Simulation summary

Hf2S3Te [Pm], two-dimensional structure, 2 layers
functional: HLE17
remark: doubtful
electron affinity: 6.11 eV

MgPd2Ga [P4/mmm], neutral Mg-on-Pd antisite, 32-atom cell
functional: r²SCAN+rVV10
density of states within about 0.4 eV of the Fermi level: 0.359 states/eV per atom

MgFr2F4 [I4/mmm], (100)-oriented surface, 10.5 Å film
functional: HISS
electron affinity: 1.24 eV

NiPd2CoFe4 [P4/mmm]
functional: PBEsol+DMFT
largest lasting moment of a d shell in the paramagnet: 2.371 μB
largest instantaneous moment of a d shell: 2.666 μB